r²SCAN-L run on A15 IrMo3 finished: density of states within about 0.4 eV of the Fermi level = 1.149 states/eV per atom